{"compound": "α-Sn", "system": "at a pressure of 2 GPa", "method": "LDA", "density of electronic states g(E) within roughly 0.2 eV on either side of the Fermi level [states/eV per atom]": 0.045}
{"compound": "PdPt₃Zn₄", "space_group": "P4/mmm", "method": "LDA", "density of electronic states g(E) within roughly 0.2 eV on either side of the Fermi level [states/eV per atom]": 0.194}
{"compound": "Hf₂PbC MAX phase", "method": "r2SCAN", "density of electronic states g(E) within roughly 0.2 eV on either side of the Fermi level [states/eV per atom]": 0.362}
{"compound": "CaAu₃SnGe", "space_group": "P6̄m2", "method": "mBEEF", "density of electronic states g(E) within roughly 0.2 eV on either side of the Fermi level [states/eV per atom]": 0.422}
{"compound": "TiPt₄Al", "space_group": "Cmmm", "system": "(001) in-plane biaxial strain of +1%", "method": "r2SCAN", "density of electronic states g(E) within roughly 0.2 eV on either side of the Fermi level [states/eV per atom]": 0.406, "strain energy per atom [meV atom⁻¹]": 1.728, "mean biaxial stress (tension positive) [GPa]": 1.727}
{"compound": "Hf₃Sn", "space_group": "Pm3̄m", "method": "rSCAN", "remark": "doubtful", "density of electronic states g(E) within roughly 0.2 eV on either side of the Fermi level [states/eV per atom]": 0.759}
{"compound": "TlAs", "space_group": "P4/nmm", "method": "r2SCAN+rVV10", "remark": "doubtful", "density of electronic states g(E) within roughly 0.2 eV on either side of the Fermi level [states/eV per atom]": 0.415}
{"compound": "La₂PdCuZn₄", "space_group": "Amm2", "method": "r2SCAN+SOC", "density of electronic states g(E) within roughly 0.2 eV on either side of the Fermi level [states/eV per atom]": 0.412}
{"compound": "CaMg₂Pt₃", "space_group": "P4/mmm", "method": "r2SCAN", "density of electronic states g(E) within roughly 0.2 eV on either side of the Fermi level [states/eV per atom]": 0.291}
{"compound": "SrAg₂GaGe", "space_group": "Imm2", "method": "r2SCAN", "density of electronic states g(E) within roughly 0.2 eV on either side of the Fermi level [states/eV per atom]": 0.355, "unscreened plasma energy averaged over polarisation directions [eV]": 4.659, "directionally averaged resistivity–mean free path product [10⁻¹⁶ Ω m²]": 17.74}
{"compound": "ZrAgZn₂", "space_group": "Fm3̄m", "method": "PBEsol", "density of electronic states g(E) within roughly 0.2 eV on either side of the Fermi level [states/eV per atom]": 0.453, "mean Fermi velocity ⟨vF⟩ [10⁵ m/s]": 5.064, "isotropic shear modulus μ (Hill approximation) [GPa]": 45.72, "Young's modulus (Voigt–Reuss–Hill average) [GPa]": 121.7, "C11 [GPa]": 158.2, "C12 [GPa]": 100.6}
{"compound": "Sr₂Au₃Ge", "space_group": "R3̄m", "system": "biaxially strained by +1.5% in the (0001) plane, cell otherwise fixed", "method": "HSE06", "density of electronic states g(E) within roughly 0.2 eV on either side of the Fermi level [states/eV per atom]": 0.418, "strain energy per atom [meV atom⁻¹]": 4.517, "mean biaxial stress (tension positive) [GPa]": 2.059}
{"compound": "Mg4RhCu", "space_group": "I422", "system": "+4.5% shear strain between [110] and [001]", "method": "r2SCAN", "density of electronic states g(E) within roughly 0.2 eV on either side of the Fermi level [states/eV per atom]": 0.235, "strain energy per atom [meV atom⁻¹]": 4.280, "shearing stress [GPa]": 1.685}
{"compound": "PdTeSe", "space_group": "P2₁/m", "method": "SCAN", "density of electronic states g(E) within roughly 0.2 eV on either side of the Fermi level [states/eV per atom]": 0.407, "energy relative to the P3m1 phase [meV atom⁻¹]": 6.53}
{"compound": "Ti2ZnGe", "space_group": "I4/mmm", "method": "rev-vdW-DF2", "density of electronic states g(E) within roughly 0.2 eV on either side of the Fermi level [states/eV per atom]": 0.716, "mean Fermi velocity ⟨vF⟩ [10⁵ m/s]": 3.402}
{"compound": "ZrMoSi₆", "space_group": "P4/mmm", "method": "PBEsol", "density of electronic states g(E) within roughly 0.2 eV on either side of the Fermi level [states/eV per atom]": 0.630, "electron spin polarization in an energy window around EF [%]": -3.01, "largest on-site spin moment [μ_B]": 0.210}